{"formula": "Pb3Zr2TiO9", "sg": "Amm2", "xc": "MACE-MPA-0 (machine-learned potential)", "remark": "without LO-TO splitting", "highest zone-center phonon [cm-1]": 771}
{"formula": "ordered AlSe0.5S0.5", "sg": "P3m1", "case": "(0001) biaxial strain, ε = -0.8%", "xc": "PBE+D3(BJ)", "strain normal to the (0001) plane [%]": 0.423}